Calculated properties

Task: estimate the r²SCAN+rVV10 result for the (110) surface of LiMgN (F-43m) (8.8 Å film).
Answer: electron affinity 2.62 eV

Q: What does AM05 give for Hf5CdSi4 (Imma) (large pair separation)?
A: The density of states within about 0.4 eV of the Fermi level is 0.539 states/eV per atom.

Task: estimate the SevenNet-l3i5 (machine-learned potential) result for the (110) ScMnRh2 surface (Fm-3m) (6.5 Å thick).
Answer: surface energy 1.54 J/m²

Q: What does r²SCAN+D3(BJ) give for ordered Mg0.5Hg4.5BeS3Te3 (Cm)?
A: The volume is 27.6 Å³ per atom.

Task: estimate the TM result for the (11-20) HgSbAs surface (R3m) (5.8 Å thick).
Answer: electron affinity 4.41 eV

Task: estimate the SCAN+rVV10 result for a (010) film of Zr3Pt3ZnAl2 (about 12 Å thick ({10-10} on the underlying hexagonal axes), with Pd for the outermost Pt).
Answer: work function 3.95 eV

Task: estimate the GGA-PBEsol result for a Ca substitutional on Mg in MgGa5 (R32) (x_Ca = 25%).
Answer: lattice constant a 5.155 Å, lattice constant c 14.35 Å, mean distance from the doped site to its 12 nearest neighbours 3.035 Å and change in volume per atom 1.879 %

Q: What does optB88-vdW give for neutral H in an interstitial position in Zn7Al (C2/m) (in the aluminum-rich limit, using a cell of 32 atoms) (remark: doubtful: it includes the strain energy of another functional's geometry)?
A: The formation energy is 1.03 eV.